Compound, Space group, System, Method, Mean atomic volume [A^3/atom]
Ca2Ir4InGe3 (calcium iridium indium germanide), P-4m2, -3.6% [001] uniaxial strain, r²SCAN, 18.6
RbSeO2F, P21/m, -, r²SCAN, 20.1